NiFe5 [P4/mmm, No. 123], +3% uniaxial strain along [001], other dimensions held; PBEsol+DMFT (remark: not the ground state); largest lasting magnetic moment of any d shell in the paramagnetic regime 2.056 μ_B; highest instantaneous on-site magnetic moment of the d electrons 2.513 μ_B